the reaction MoO((CH3)3CN)* → MoO* + (CH3)3CN* on Mo(110) by harmonic transition-state theory on optB88-vdW//rev-vdW-DF2 (remark: the same calculation in rev-vdW-DF2 missed its lab check on barriers; a ligand is bound by another atom than usual; no saddle, and the path may rise further) → decadic logarithm of the forward rate coefficient in s⁻¹ at 200 °C 9.1, decadic logarithm of the forward rate coefficient in s⁻¹ at 300 °C 9.8, decadic logarithm of the forward rate coefficient in s⁻¹ at 400 °C 10.2